CaZnAgSi2 (I-4m2) by HSE06 (remark: doubtful: it includes the strain energy of another functional's geometry) => E_form -0.3 eV/atom
SrNiRuGe2 (I-4m2, no. 119) by HSE06 (remark: without LO-TO splitting) => maximum zone-center phonon frequency (no LO-TO splitting) 286 1/cm
Fe3GaAl2 (P4/mmm), -1.2% biaxial strain in the (001) plane by PBEsol => out-of-plane strain normal to (001) 1.393 %
La2Au3Ag (Pmm2) by HSE06 (remark: doubtful: it includes the strain energy of another functional's geometry) => E_form -0.7 eV/atom